Simulation summary

1. Sc2SSe2 in Immm, at 1 GPa: r2SCAN meta-GGA longest center-to-vertex distance in the Sc coordination polyhedron 2.697 Å, (V − V_0)/V_0 -1.795 %
2. Co₂TaTiSi₂ in Amm2, orthorhombic: HSE06 hybrid DFT minimum optical phonon frequency ω_min at the Γ point (imaginary modes negative) 89.26 cm⁻¹
3. RhTa₅ in P4/mmm, tetragonal, under biaxial strain of -1% in the (001) plane: r2SCAN meta-GGA lattice constant a 3.225 Å, c-axis lattice parameter 9.873 Å, theoretical density 16.29 g cm⁻³, ⟨d_NN⟩ 2.803 Å, shortest Ta nearest-neighbour distance 2.776 Å, longest center-to-vertex distance in the Ta coordination polyhedron 3.368 Å
4. magnesium metasilicate in R32, rhombohedral, at 8 GPa: SCAN calculated bandgap 6.51 eV [experimental value: MgSiO3 (enstatite, Pbca) at ambient pressure: band gap 8.8 eV (300 K, normal-incidence specular reflectance)]